Simulation summary

When Tc on Hf's site in monoclinic HfO2 (P21/c) (charge -2, spin 1/2, about C1 symmetry, nucleus: Tc with 6 O at 2.07 to 2.33 Å, part of the defect and with the most spin) is calculated with PBEsol on HSE06 geometries (remark: transition-metal guests' couplings missed their lab check; the orbital term is left out, and may be large), the a_iso for technetium-99 is -239 MHz and the ⁹⁹Tc dipolar hyperfine constant b (A∥ = a + 2b) is 110 MHz.
We ran DD-PBE0 on HSE06 geometries on a Tc-on-Ga substitution in alpha-GaN (charge +1, spin 1/2, about Cs symmetry, nucleus: Tc with 4 N at 1.92 to 2.01 Å, part of the defect and with the most spin) (remark: transition-metal guests' couplings missed their lab check; the orbital term is left out, and may be large) and found that its a_iso for technetium-99 is -260 MHz and its ⁹⁹Tc dipolar hyperfine constant b (A∥ = a + 2b) is 122 MHz.